First-principles data

| Crystal | Space group | Case | Theory | Remark | Result |
|---|---|---|---|---|---|
| hafnium silicate | I41/amd, tetragonal | substitutional gold on the silicon site (AuSi) | r2SCAN with HSE06 band edges | spin-orbit coupling matters here, and is left out; less sure for a partly filled d or f shell; the host's gap may be too narrow | (+/0) level relative to the valence band maximum 1.47 eV; (+/0) level's depth below the conduction band minimum 5.77 eV; (0/-) level relative to the valence band maximum 2.30 eV; (0/-) level's depth below the conduction band minimum 4.94 eV; (-/2-) level relative to the valence band maximum 3.63 eV; (-/2-) level's depth below the conduction band minimum 3.61 eV |
| tantalum carbide | Fm-3m, cubic | interstitial iridium diffusion | DFT-r2SCAN | not checked against measurements | migration barrier in all three dimensions 1.80 eV; dissolution energy of Ir at the rate-limiting saddle point (reference: bulk iridium) 10.99 eV; energy cost of the true interstitial over the most stable form, where it replaces a host atom on its site 0.24 eV; diffusion barrier between interstitial sites, excluding paths that rest on a host atom's site 1.55 eV |
| a-In–Ga–Zn–O with cation ratio In:Ga:Zn = 1:3:6 | - | Zn atom (bonded to 4 O; 3.97 Å from the defect) at interstitial H (charge +1; as a hydroxyl; nearest metals Zn at 2.5 Å, Zn at 2.5 Å, Zn at 2.6 Å, Ga at 3.1 Å and In at 3.6 Å) | DFT-r2SCAN | such values missed their lab check; a learned potential made the glass; includes a lasting rearrangement of the glass | electric quadrupole interaction constant C_Q(⁶⁷Zn) 24.6 MHz; EFG asymmetry parameter η 0.77 |
| gaseous Sn(SiH3)4 | - | name: tetrakis(silyl)tin | binary-encounter-Bethe (BEB) theory on G0W0 levels//ωB97X-D3(BJ) | not checked against measurements | electron ionization (EI) cross-section peak energy 55 eV |
| 3C-silicon carbide | F-43m, cubic | substitutional copper on the silicon site (CuSi), 3C polytype, charge 0, spin 3/2, about Td symmetry, nucleus: Si with 4 C at 1.88 to 1.89 Å, 5.34 Å from the atom with the most spin, mean of 12 alike | PBEsol on HSE06 geometries | - | spin-up minus spin-down electron count in the atom's Voronoi cell 0.000 electrons |
| gas-phase ion-pair formation e⁻ + AlMe2(acac) → AlMe2⁺ + acac⁻ + e⁻ | - | acac: acetylacetonato | CCSD(T)//ωB97X-D3(BJ) | not checked against measurements | minimum energy thermochemically required for the reaction at 0 K 9.37 eV |
| N2O on Ru(0001) with 9.8 preadsorbed CO per nm² | - | A = 1.02 nm² | rev-vdW-DF2 | this method missed its lab check on clean surfaces; an adsorbed state may be short-lived | adsorption energy relative to that on the clean surface (positive = destabilized) 0.43 eV |
| monoclinic zirconium dioxide | P21/c, monoclinic | substitutional niobium on the zirconium site (NbZr), charge 0, spin 1/2, about C1 symmetry, nucleus: Zr with 7 O at 2.05 to 2.28 Å, 3.43 Å from the atom with the most spin | DFT-HSE06 | not checked against measurements | ⁹¹Zr nuclear quadrupole coupling constant (NQCC) -23.3 MHz; EFG asymmetry parameter η 0.10 |
| cubic scandia | Ia-3, cubic | complex of substitutional zirconium on the scandium site and an oxygen vacancy defect (ZrSc–VO), charge -1, on the Sc site with 6 O at 2.08 to 2.16 Å, atom: O with 3 Sc at 2.07 to 2.16 Å and 1 Zr at 2.28 Å, 2.3 Å from the defect | r2SCAN ΔSCF | such values missed their lab check | O 1s core-level shift relative to the perfect crystal -0.33 eV; O 1s initial-state CLS vs. defect-free bulk -0.16 eV; ΔEB(O 1s) due to final-state effects (vs. the pristine host) -0.17 eV |
| amorphous Ni30Al45C25 | - | melt-quenched, atoms at rest | PBEsol + Kubo-Greenwood | the same calculation in r2SCAN missed its lab check on glasses; some light atoms bonded to each other; not fully relaxed; a learned potential made the glass | ρ0 238 micro-ohm cm |
| the transition state in the aqueous cleavage of the Si-C bond of Si(OSiH3)2(OH)-CH3 (a cluster model of a low-k organosilicate) by H3PO4 | - | 3 further explicit waters, etchant at 1 mol/L, direct path with no adduct; at this point: Si-O forms, Si-C breaks and 3 H transfers | B3LYP-D4/C-PCM | - | Si(central)–C(leaving) bond length 2.046 angstrom; magnitude of the unstable-mode frequency 1221 cm^-1; length of the forming Si–O bond 1.796 angstrom; angle of the bond being formed to the leaving-group bond 86 deg |
| Au monomer at a close-packed step on Rh(100) | - | - | r2SCAN+rVV10 | the program warned about an electronic state; the slab's magnetism may be an artefact | E(step foot) − E(terrace) -0.271 eV |
| gas-phase oxidative addition Mo(EtCp)2 + H2 → MoH2(EtCp)2 | - | - | transition-state theory with Eckart tunneling on PW6B95-D3(BJ)//ωB97X-D3(BJ) | the same calculation in ωB97M-V missed its lab check on rates; needs a change of spin, so may be far slower; may be far slower at low pressure; a path in another spin may be far faster | log10 k_HPL (triplet pathway, T = 100 °C, k in cm³/molecule/s) -22.2; log10 k_HPL (triplet pathway, T = 200 °C, k in cm³/molecule/s) -19.9; log10 k_HPL (triplet pathway, T = 300 °C, k in cm³/molecule/s) -18.3; log10 k_HPL (triplet pathway, T = 400 °C, k in cm³/molecule/s) -17.3 |
| OsAl | Pm-3m, cubic | copper diffusion by exchange with a vacancy, Al-substitutional, in a pair with V_Al, rich limits at Δμi = 0 or zero vacancy formation energy, whichever is reached first, without other compounds | RPBE on r2SCAN geometries | the same calculation in r2SCAN missed its lab check; an upper bound; a lower path may be missing; diffusion in real samples may be far faster | activation energy of diffusion with equilibrium vacancies, Os-rich 4.89 eV; activation energy of diffusion with equilibrium vacancies, Al-rich 5.61 eV |
| a shorted capacitor of wurtzite Al0.67Sc0.33N (0001) between Mo(110) electrodes | - | 8 cation planes thick, ordered alloy with zigzag chains of the rarer cation, bcc Mo strained to fit the film, abrupt single-domain model, with Ta in place of the metal of the electrode's first plane at its top interface, polarized toward the top interface | LDA on r2SCAN+rVV10 geometries | not checked against measurements | change in the top-interface n-type Schottky barrier height relative to the unmodified interface 0.00 eV |
| In-Zn-O in the amorphous phase (In:Zn at. ratio 1:1) | - | O atom (bonded to 2 In and 2 Zn; 2.68 Å from the defect) at interstitial H (charge -1; as a hydroxyl; nearest metals Zn at 2.3 Å, In at 2.5 Å, Zn at 2.5 Å, Zn at 2.7 Å and In at 3.0 Å) | DFT-r2SCAN | not checked against measurements; a learned potential made the glass; it may ionize in a larger cell; metals trap two of the electrons, and in HSE06 such forms are almost never as stable as charge +1; includes a lasting rearrangement of the glass; without the cell's charged background, about 0.2 eV higher per unit of positive charge; with the core hole its sign may differ | initial-state O 1s core-level binding energy shift relative to the O average in the defect-free film -0.06 eV; initial-state ΔBE(O 1s) vs. the same atom without the defect -0.19 eV |
| hafnia | Pca21, orthorhombic | substitutional lanthanum on the hafnium site (LaHf), charge +2, spin 3/2, about C1 symmetry, nucleus: La with 8 O at 2.28 to 2.95 Å, part of the defect, 4.67 Å from the atom with the most spin | PBEsol on HSE06 geometries | a lower, rearranged state exists; the ground state is unsure; the defect's images may have set the spin's place; the electron may be partly the host's own | spin-up minus spin-down electron count in the atom's Voronoi cell 0.052 electrons |
| (101) surface of α-cristobalite SiO2 with 4.9 Q³ silanols/nm² | - | band of the O-H stretch of hydrogen-bonded OH bonded to Hf and Si (one mode per cell) at the reacting site before the step O-HfCl3* + Me2NNH2 → O-HfCl2(NHNMe2)* + HCl (earlier: HfCl4 binds at O-H and loses Cl as HCl), simulation cell of 1.6 nm² | rev-vdW-DF2 | not checked against measurements | absolute IR intensity A per cell (E-field perpendicular to the surface) 0.7 km/mol |
| In-Zn-O in the amorphous phase (In:Zn at. ratio 1:5) | - | O atom (neighbours Zn at 1.89 Å (which has 4 O), Zn at 1.92 Å (4 O), Zn at 1.96 Å (4 O), Zn at 2.04 Å (5 O); 3.36 Å from the defect) at an O vacancy (charge +2; the missing O was bonded to 4 Zn; nearest metals Zn at 1.7 Å, Zn at 2.1 Å, Zn at 2.9 Å, Zn at 2.9 Å and Zn at 3.0 Å), 1 eV line broadening, absolute energy scale set by the measured peak of ZnO | r2SCAN with a full core hole | not checked against measurements; a learned potential made the glass | maximum cross-section σ_max of the 1st of 2 O K-edge absorption peaks 0.97 Mb; O K-edge XAS peak cross-section (peak 2 of 2) 0.64 Mb |
| Nd-substituted wurtzite GaN (33.3% cation-site substitution) | - | cell and ions relaxed to zero stress, single Ga32Nd16N48 SQS cell | r2SCAN+rVV10 | not checked against measurements | piezoelectrically stiffened longitudinal sound velocity along the c axis 6.00 km/s |
| 5-atom Mg cluster on the bare InP(110) surface | - | best structure from the search, no reaction with the substrate | r2SCAN+rVV10 | this method missed its lab check; a larger cell may hold a lower, longer shape; the flat form isn't level | E/atom above the bulk metal 0.04 eV; binding energy per atom relative to free atoms (positive = bound) 1.78 eV; fragmentation energy, N → 3 + 2 atoms, both fragments adsorbed 0.34 eV |
| free-standing (100) slab of polar orthorhombic (Pca21) ZrO2 with 6 cation layers | - | c is the polar axis, 1×2 cell, bare, 2 Nd substituting Zr plus 1 missing O per 51 Å² cell, in the film's middle layers | r2SCAN+rVV10 | not checked against measurements; the doped film is only metastable | energy of solution of Nd from hexagonal Nd2O3, releasing monoclinic ZrO2 0.722 eV per Nd; absolute change on doping in the vacuum-level difference between the two faces 0.42 eV |
| bare Mo(110) | - | C atom (bonded to 3 H and O; one of 3 alike) of intact adsorbed Si(nPr)(OMe)3, coverage 0.65 per nm² | RPBE ΔSCF on r2SCAN+rVV10 geometries | its lab check passed, but had no case like this; at best metastable, as a reacted form is lower | C 1s core-level binding energy (CLBE, Fermi-level reference, aligned to one measured peak) 286.66 eV |
| IGZO | P2/m, monoclinic | complex of substitutional hafnium on the indium site and fluorine at an interstitial site (Hf_In–F_i), ordered cation arrangement, at the In site with 6 O nearest neighbours, mean distance 2.19 Å, net magnetization 1 μB in charge state +1 and 0 μB in charge state 0, metastable structure in charge state +1 | DD-r2SCAN | one vibration describes it poorly; such barriers missed their lab check, and real ones can be far lower | classical thermal barrier for electron capture from the 1D configuration-coordinate model, starting charge state +1 0.19 eV |